Simulation summary

r2SCAN+rVV10 gives GaLa3Se6 (Cmc2_1) a La 5d electron count per atom (filled states) of 1.7, a La 4f electron count per atom (filled states) of 0.2, an occupied La 4f band centre relative to the VBM of -1.06 eV, a Ga 4s electron count per atom (filled states) of 1.0, an occupied Ga 4s band centre relative to the VBM of -6.91 eV and a Ga 4p electron count per atom (filled states) of 1.7.
r2SCAN shifted to the HSE06 gap gives TaAgTeO6 (P-31c) a theoretical optical absorption onset relative to E_g of 0.22 eV, a lowest photon energy with direct absorption coefficient α_dir ≥ 10 μm⁻¹ of 4.63 eV, an absorption coefficient at 589 nm from direct transitions of 0.00 per μm and an ideal solar cell efficiency for a 0.5 μm thick absorber with direct absorption only of 10.6 %.
r2SCAN + SOC predicts that CsMgH3 (Pmmn) has a r2SCAN+SOC band gap of 3.51 eV.
r²SCAN gives InNdBaO4 (P2_1/c) a 44 component of the elastic stiffness tensor in Voigt notation of 43.6 GPa, a 55 component of the elastic stiffness tensor in Voigt notation of 56.6 GPa, a 66 component of the elastic stiffness tensor in Voigt notation of 33.5 GPa, a 15 component of the elastic stiffness tensor in Voigt notation of -4.1 GPa, a 25 component of the elastic stiffness tensor in Voigt notation of 3.8 GPa and a 35 component of the elastic stiffness tensor in Voigt notation of 16.8 GPa.